Computed values

RuAl (Pm-3m, cubic), O bound to the Ru vacancy, O adjacent to 2 Al and 3 Ru, including the cost of creating the vacancy, H<sub>2</sub>O as O source with H<sub>2</sub> as by-product, elemental reservoir for the removed Ru
functional: RPBE on rescaled r²SCAN geometries
remark: not checked against measurements
solution energy (without zero-point energy): 2.73 eV
solution energy (with zero-point energy from r2SCAN): 2.52 eV

interstitial Al in a-SiCN:H with 39 at.% H, in charge state +3, E<sub>F</sub> = (E<sub>VBM</sub> + E<sub>CBM</sub>)/2, averaged over the most favourable site per cell
functional: DFT (r2SCAN)
remark: not checked against measurements; the glass is a bond-switching model; the glass settled further in some cells
solution energy (against bulk Al): 4.95 eV
solution energy (against a free Al atom): 1.36 eV

TiSi<sub>2</sub> (Fddd, orthorhombic), Si-site Rh, element-rich limits at μ<sub>i</sub> = μ<sub>i</sub>(pure element) or where a vacancy formation energy reaches zero, other compounds neglected
functional: PBEsol on r²SCAN geometries
remark: not checked against measurements
solution energy (Ti-rich, Rh from bulk Rh): 0.14 eV
solution energy (Si-rich, Rh from bulk Rh): 1.14 eV

TiAl<sub>3</sub> (I4/mmm, tetragonal), Al-site Co, most stable of the symmetry-inequivalent sites, chemical-potential limits from the pure elements or the onset of spontaneous vacancies, other compounds neglected
functional: optB86b-vdW on r²SCAN geometries
remark: not checked against measurements
solution energy (Ti-rich, Co from bulk Co): 0.34 eV
solution energy (Al-rich, Co from bulk Co): 0.88 eV

extra Ru atom in porous OSG (SiCOH) with CH3:Si = 2:3, q = 0, ensemble mean over amorphous models, lowest-energy site in each
functional: DD-PBE0 on r²SCAN geometries
remark: not checked against measurements; the glass is a bond-switching model
solution energy (against a free Ru atom): -0.06 eV

Ir (Fm-3m, cubic), C interstitial, most favorable site, C 6-fold coordinated to Ir, μ_C referenced to CH<sub>4</sub> consumed and H<sub>2</sub> formed
functional: r²SCAN+rVV10 on rescaled r²SCAN geometries
remark: the same calculation in r2SCAN missed its lab check on heats of solution
solution energy (without zero-point energy): 4.04 eV
solution energy (with zero-point energy from r2SCAN): 3.48 eV

Mo2N (I41/amd), Ni on Mo's site
functional: optB86b-vdW on r²SCAN geometries
remark: not checked against measurements; the host's order may not be its lowest; the perfect host can distort, which makes this less sure; may not be converged with the cell's size
solution energy (against bulk Ni and bulk Mo): 0.36 eV

TaC (Fm-3m), Co on C's site
functional: RPBE on r²SCAN geometries
remark: not checked against measurements
solution energy (against bulk Co and diamond): 2.92 eV

Mo<sub>3</sub>Si (Pm-3n, cubic), F bound to the Mo vacancy, F with 3 Mo and 3 Si neighbors, incl. Mo vacancy formation, μ_F from HF with H<sub>2</sub> as product, μ_Mo from pure Mo
functional: r²SCAN+rVV10 on rescaled r²SCAN geometries
remark: not checked against measurements
solution energy (without zero-point energy): 3.69 eV
solution energy (with zero-point energy from r2SCAN): 3.63 eV

TaSi<sub>2</sub> (P6<sub>2</sub>22, hexagonal), Mo interstitial
functional: optB86b-vdW on r²SCAN geometries
remark: not checked against measurements
solution energy (against bulk Mo): 4.80 eV

MoSi<sub>2</sub> (I4/mmm, tetragonal), Si-site Sn
functional: DFT (r2SCAN)
remark: not checked against measurements; may not be converged with the cell's size
solution energy (against bulk Sn and bulk Si): 2.01 eV

added Ir atom in a-Ti<sub>37</sub>Al<sub>27</sub>C<sub>36</sub>, largest-void insertion with ionic relaxation, mean of the per-site values
functional: DFT (r2SCAN)
remark: not checked against measurements; a learned potential made the glass
solution energy (against bulk Ir): -1.55 eV

added Na atom in a-Si<sub>4</sub>O<sub>5</sub>N<sub>2</sub>, q = 0, ensemble mean over amorphous models, lowest-energy site in each
functional: PBEsol on r²SCAN geometries
remark: not checked against measurements; a learned potential made the glass; charge or spin leaves the guest in some cells
solution energy (against bulk Na): -0.67 eV
solution energy (against a free Na atom): -1.83 eV

added K atom in a-In<sub>2</sub>O<sub>3</sub>, in charge state +1, E<sub>F</sub> = (E<sub>VBM</sub> + E<sub>CBM</sub>)/2, averaged over the most favourable site per cell
functional: HSE06 on r²SCAN geometries
remark: not checked against measurements; a learned potential made the glass
solution energy (against a free K atom): -2.39 eV

Rh (Fm-3m, cubic), Li on a lattice site
functional: DFT (r2SCAN)
remark: not checked against measurements
solution energy (against bulk Li): -0.17 eV

WSi<sub>2</sub> (I4/mmm, tetragonal), W-site Na, element-rich limits at μ<sub>i</sub> = μ<sub>i</sub>(pure element) or where a vacancy formation energy reaches zero, other compounds neglected
functional: DFT (r2SCAN)
remark: not checked against measurements; may not be converged with the cell's size
solution energy (W-rich, Na from bulk Na): 4.34 eV
solution energy (Si-rich, Na from bulk Na): 3.41 eV

ZrB<sub>2</sub> (P6/mmm, hexagonal), Zr-site W, element-rich limits at μ<sub>i</sub> = μ<sub>i</sub>(pure element) or where a vacancy formation energy reaches zero, other compounds neglected
functional: DFT (r2SCAN)
remark: not checked against measurements; may not be converged with the cell's size
solution energy (Zr-rich, W from bulk W): 2.94 eV
solution energy (B-rich, W from bulk W): -0.26 eV

amorphous TiO2, one H2 molecule, at one cell's lowest site, centred 2.45 Å from the nearest atom of the undisturbed glass, closest contact H to O 2.14 Å
functional: r²SCAN+rVV10
remark: not checked against measurements; a learned potential made the glass
solution energy (from the free gas, negative if bound): 0.12 eV
zero-point correction to the solution energy: 0.13 eV

an extra La atom in amorphous Al2SiO5, charge +1, Fermi level at mid-gap, mean over cells' lowest sites
functional: DD-PBE0 on r²SCAN geometries
remark: not checked against measurements; a learned potential made the glass
solution energy (against a free La atom): -6.09 eV

an extra Ag atom in hydrogenated amorphous silicon, with 10% H, charge +1, Fermi level at mid-gap, mean over cells' lowest sites
functional: r²SCAN+rVV10 on r²SCAN geometries
remark: not checked against measurements; a learned potential made the glass; the glass settled further in some cells
solution energy (against bulk Ag): 0.38 eV
solution energy (against a free Ag atom): -2.79 eV

low-density amorphous SiO<sub>2</sub> network, one CO2 molecule, lowest-energy site in one cell, centered 2.93 Å from the nearest atom of the pristine glass, shortest contact C–O 2.94 Å
functional: r²SCAN on r²SCAN+rVV10 geometries
remark: not checked against measurements; the glass is a bond-switching model
solution energy (from the free gas, negative if bound): -0.20 eV

RuSi (Pm-3m, cubic), O interstitial, most favorable site, O 2-fold coordinated to Si, μ_O referenced to H<sub>2</sub>O consumed and H<sub>2</sub> formed
functional: DFT (r2SCAN)
remark: not checked against measurements
solution energy (without zero-point energy): 4.16 eV
solution energy (with zero-point energy): 3.93 eV

OSG (SiCOH) with two methyl groups per three Si atoms (modeled as Si<sub>27</sub>C<sub>18</sub>O<sub>45</sub>H<sub>54</sub>), one N2 molecule, lowest-energy site in one cell, centered 2.82 Å from the nearest atom of the pristine glass, shortest contact N–H 2.68 Å
functional: PBE0-D3(BJ) on r²SCAN+rVV10 geometries
remark: not checked against measurements; the glass is a bond-switching model
solution energy (from the free gas, negative if bound): -0.24 eV

NiAl (Pm-3m, cubic), Br interstitial, energetically preferred site, Br with 4 Ni and 4 Al neighbors, HBr as the Br source, H<sub>2</sub> released
functional: PBEsol on rescaled r²SCAN geometries
remark: not checked against measurements; the small cell strains the interstitial, raising its energy
solution energy (without zero-point energy): 7.52 eV
solution energy (with zero-point energy from r2SCAN): 7.53 eV